Calculated properties

single Mo adatom on Cu(100) with 0.25 ML Cr substituted into the top layer by transition-state theory on r²SCAN+rVV10 with PBEsol's prefactor (remark: not checked against measurements; the program warned about an electronic state; functionals disagree on its spin; the added element's arrangement is assumed; the prefactor is assumed, and may be tenfold off) → exchange frequency per pathway with a surface atom at 25 °C 170 s⁻¹, exchange frequency per pathway with a surface atom at 100 °C 25000 s⁻¹, exchange frequency per pathway with a surface atom at 250 °C 7.2e+06 s⁻¹, exchange frequency per pathway with a surface atom at 400 °C 1.7e+08 s⁻¹
individual Ir atom on the (0001) surface of Mg by transition-state theory on r²SCAN+rVV10 (remark: this method missed its lab check on barriers; the adatom is metastable, as it's lower once it enters or rearranges the surface; the prefactor is assumed, and may be tenfold off) → exchange frequency per pathway with a surface atom at 25 °C 1.4e+11 s⁻¹, exchange frequency per pathway with a surface atom at 100 °C 3.8e+11 s⁻¹